First-principles data

Formula; Case; Method; Remark; Result
Ru(EtCp)2 adsorbed on fluorinated monoclinic HfO2(-111), with 18.3 F per nm²; coverage 0.76 per nm², intact; HSE06-D3//r²SCAN+rVV10; "not checked against measurements; the surface is metastable, as it has a lower form; a bond of the surface opens"; E_ad (negative values indicate attraction to the surface) -0.89 eV
MoO2Cl2 on clean Pt(111); molecularly adsorbed at 0.94 per nm²; rev-vdW-DF2; "the same calculation in r2SCAN+rVV10 missed its lab check; partly dissociated, with a bond stretched by over 18%"; E_ad (negative values indicate attraction to the surface) -1.28 eV
cyclic fragment cyclo[CH2CH2CH2CH2CH2] on Ni-terminated δ-Ni2Si(100), indexed with b < a < c; -; RPBE//rev-vdW-DF2; the same calculation in rev-vdW-DF2 missed its lab check; "adsorption energy, with more negative values meaning stronger binding 0.10 eV; E_form using CH4 gas and H2 gas as references 4.20 eV"
AlMe3 adsorbed on GaN(10-10), with one NH2 on each top Ga and one H on each top N; molecularly adsorbed at 1.01 per nm²; HSE06-D3//r²SCAN+rVV10; "not checked against measurements; counts from the monomer, though the vapour can be largely dimers"; E_ad (negative values indicate attraction to the surface) -1.63 eV
CO2 on non-crystalline Al2O3 with 7.2 F per nm²; molecularly adsorbed at 0.90 per nm²; HSE06-D3//r²SCAN+rVV10; "not checked against measurements; one small patch, and a learned potential made the glass; the surface is metastable, as it has a lower form"; E_ad (negative values indicate attraction to the surface) -0.52 eV
EtSH adsorbed on hydroxylated wurtzite ZnO(10-10), with 3.0 terminal OH, 3.0 bridging OH and 3.0 H2O per nm²; molecularly adsorbed at 0.75 per nm²; r²SCAN+rVV10; "not checked against measurements; at best metastable, as a reacted form is lower in r2SCAN+rVV10"; E_ad (negative values indicate attraction to the surface) -0.54 eV
Ru(EtCp)2 adsorbed on AlN(0001), with NH2 on three in four of the top Al atoms and NH3 on the rest; coverage 1.00 per nm², intact; ωB97M-V//r²SCAN+rVV10; "not checked against measurements; the slab has an unscreened polarization field"; E_ad (negative values indicate attraction to the surface) -0.84 eV
AlF3(ads) on Rh(211); -; optB88-vdW//rev-vdW-DF2; the same calculation in rev-vdW-DF2 missed its lab check; "adsorption energy, with more negative values meaning stronger binding -1.75 eV; ΔE_f (vs. Al(s), HF(g), H2(g)) -5.82 eV"
chd adsorbed on Ru(0001) precovered with 1.9 (EtCp) per nm²; 1.59 nm² cell, chd: 1,3-cyclohexadiene; rev-vdW-DF2; this method missed its lab check on clean surfaces; adsorption energy, with more negative values meaning stronger binding -2.12 eV
RuO4 adsorbed on bare θ-TaN(0001), ending in Ta; molecularly adsorbed at 1.12 per nm²; rev-vdW-DF2; "the same calculation in r2SCAN+rVV10 missed its lab check; partly dissociated, with a bond stretched by over 18%; the surface is metastable, as it has a lower form; at best metastable, as a reacted form is lower in r2SCAN+rVV10"; E_ad (negative values indicate attraction to the surface) -9.14 eV
bis(N,N'-diisopropylacetamidinato)magnesium adsorbed on α-cristobalite SiO2(101) with 4.9 single silanols per nm²; molecularly adsorbed at 0.61 per nm²; RPBE-D3//r²SCAN+rVV10; "the same calculation in r2SCAN+rVV10 missed its lab check; at best metastable, as a reacted form is lower in r2SCAN+rVV10"; E_ad (negative values indicate attraction to the surface) -1.41 eV
SiMe3F adsorbed on bare Ge(100), with buckled dimers (p(2×2)); molecularly adsorbed at 0.78 per nm²; rev-vdW-DF2//r²SCAN+rVV10; the same calculation in r2SCAN+rVV10 missed its lab check; E_ad (negative values indicate attraction to the surface) -0.46 eV
SiHCl3(ads) on TaSi2(10-12) with Si termination; -; RPBE//rev-vdW-DF2; "the same calculation in rev-vdW-DF2 missed its lab check; some starts fell apart, so it may be short-lived"; "adsorption energy, with more negative values meaning stronger binding 0.22 eV; ΔE_form with HCl, SiH4 and H2 gases as the energy reference -1.92 eV"
NH2 adsorbed on β-Si3N4(0001) with 6.0 F and 6.0 NH per nm²; coverage 0.67 per nm², intact; rev-vdW-DF2//r²SCAN+rVV10; not checked against measurements; E_ad (negative values indicate attraction to the surface) -0.34 eV
SiH4 adsorbed on fluorinated hexagonal La2O3(0001), with 15.0 F per nm²; molecularly adsorbed at 0.83 per nm²; rev-vdW-DF2//r²SCAN+rVV10; "not checked against measurements; one of several forms of this termination; the surface is metastable, as it has a lower form"; E_ad (negative values indicate attraction to the surface) -0.24 eV
Ir(EtCp)(chd) adsorbed on Ir(111) precovered with 5.0 O per nm²; 1.61 nm² cell, chd: 1,3-cyclohexadiene; rev-vdW-DF2; "this method missed its lab check on clean surfaces; an adsorbed state may be short-lived"; "adsorption energy, with more negative values meaning stronger binding -1.31 eV; coverage-induced change in adsorption energy from the clean surface (positive if weaker) -0.03 eV"
Ta(NMe2)5 adsorbed on bare Si(100), with buckled dimers (p(2×2)); molecularly adsorbed at 0.85 per nm²; HSE06-D3//r²SCAN+rVV10; "the same calculation in r2SCAN+rVV10 missed its lab check; partly dissociated, with a bond stretched by over 18%; at best metastable, as a reacted form is lower in r2SCAN+rVV10"; E_ad (negative values indicate attraction to the surface) -2.46 eV
O3 adsorbate on dimerized Si0.5Ge0.5(100), 2×1 reconstruction, every dimer atom carrying exactly one H; molecularly adsorbed at 0.82 per nm²; HSE06-D3//r²SCAN+rVV10; "not checked against measurements; one random arrangement of the alloy; at best metastable, as a reacted form is lower in r2SCAN+rVV10; a bond of the surface opens"; E_ad (negative values indicate attraction to the surface) -3.12 eV
SiMe3Cl adsorbed on 4H-SiC(0001), with one H on each top Si atom; coverage 1.02 per nm², intact; rev-vdW-DF2//r²SCAN+rVV10; not checked against measurements; E_ad (negative values indicate attraction to the surface) -0.28 eV
C2H2/NiAl(110) with mixed Al/Ni termination; -; r²SCAN+rVV10//rev-vdW-DF2; the same calculation in rev-vdW-DF2 missed its lab check; "adsorption energy, with more negative values meaning stronger binding -2.46 eV; E_form using CH4 gas and H2 gas as references 2.45 eV"
adsorbed Si2H6 on clean MgO(100); molecularly adsorbed at 0.71 per nm²; ωB97M-V//r²SCAN+rVV10; not checked against measurements; E_ad (negative values indicate attraction to the surface) -0.56 eV
TaF5-adsorbed hydroxylated m-ZrO2 (-111) surface, 4.5 bridging OH groups/nm²; molecularly adsorbed at 0.75 per nm²; HSE06-D3//r²SCAN+rVV10; "not checked against measurements; counts from the monomer, though the vapour can be largely dimers; a bond of the surface opens"; E_ad (negative values indicate attraction to the surface) -3.86 eV
CHF3 adsorbed on hydroxylated rutile SnO2(110), with 4.7 terminal OH and 4.7 bridging OH per nm²; molecularly adsorbed at 0.78 per nm²; HSE06-D3//r²SCAN+rVV10; "not checked against measurements; depends on the slab's thickness"; E_ad (negative values indicate attraction to the surface) -0.29 eV
HF adsorbed on TiN(111), with a full layer of NH in the places of the next N; coverage 1.08 per nm², intact; vdW-DF2; "not checked against measurements; an idealized termination"; E_ad (negative values indicate attraction to the surface) -0.33 eV
Hf(NMe2)4 adsorbed on hydroxylated bixbyite In2O3(111), with 3.4 bridging OH per nm²; coverage 0.56 per nm², intact; RPBE-D3//r²SCAN+rVV10; "not checked against measurements; at best metastable, as a reacted form is lower in r2SCAN+rVV10; a bond of the surface opens"; E_ad (negative values indicate attraction to the surface) -1.48 eV
cyclo[CH2CH2CH2CH2CH2CH2](ads) on Mo(321); -; rev-vdW-DF2; this method missed its lab check; "adsorption energy, with more negative values meaning stronger binding -0.70 eV; E_form using CH4 gas and H2 gas as references 3.12 eV"
PH3 adsorbed on Al/Ir-terminated IrAl(110); -; rev-vdW-DF2; this method missed its lab check; adsorption energy, with more negative values meaning stronger binding -1.79 eV
GaMe3 adsorbed on amorphous InGaZnO4 with 6.9 OH per nm²; molecularly adsorbed at 0.86 per nm²; RPBE-D3//r²SCAN+rVV10; "not checked against measurements; one small patch, and a learned potential made the glass; the surface is metastable, as it has a lower form; at best metastable, as a reacted form is lower in r2SCAN+rVV10"; E_ad (negative values indicate attraction to the surface) -0.96 eV
SiI2 adsorbed on Si-terminated TiSi(210) (axes b < c < a); -; optB88-vdW//rev-vdW-DF2; "the same calculation in rev-vdW-DF2 missed its lab check; a bond is so stretched that an adsorbate may be little more than its pieces"; "adsorption energy, with more negative values meaning stronger binding -2.91 eV; ΔE_form with HI, SiH4 and H2 gases as the energy reference -3.03 eV"
Ru/Si-terminated CsCl-structured RuSi(110) with adsorbed cyclo[C(CHCH3)CHCHCHCH]; -; rev-vdW-DF2; this method missed its lab check; "adsorption energy, with more negative values meaning stronger binding -1.72 eV; E_form using CH4 gas and H2 gas as references 6.56 eV"
Si3H8–NiSi(010) adsorption system (nickel/silicon surface termination, Miller indices in the b < a < c setting); -; RPBE//rev-vdW-DF2; "the same calculation in rev-vdW-DF2 missed its lab check; an adsorbate has partly split; some starts fell apart, so it may be short-lived"; "adsorption energy, with more negative values meaning stronger binding -0.45 eV; E_form using SiH4 gas and H2 gas as references -0.25 eV"
adsorbed I atom on γ-TiAl(110) with Al termination; -; optB88-vdW//rev-vdW-DF2; the same calculation in rev-vdW-DF2 missed its lab check; "adsorption energy, with more negative values meaning stronger binding -2.60 eV; E_form using HI gas and H2 gas as references -1.53 eV"